Simulation summary

According to r2SCAN meta-GGA, gadolinium scandium oxide (Gd3ScO6) (Ia-3, #206) has a magnetization M of 0.00 μ_B/atom.
According to r2SCAN with the gap of HSE06, with independent particles, Mg4 Se3 Te1 (R3m, #160) has a 193 nm k value of the film of 1.82 and an optical constant n of the film at a wavelength of 193 nm of 2.10.